Computed values

Q: What does DFT (PBE) give for LuSiGeNbO₈ (No. 119) (on the lattice of LaSiGeNbO8)?
A: The theoretical band gap is 2.68 eV.

Q: What does revPBE+D3(BJ) give for In3GaAlN5 (Cm) (remark: doubtful)?
A: The hole mass (harmonic mean over directions) is 0.164 m_e.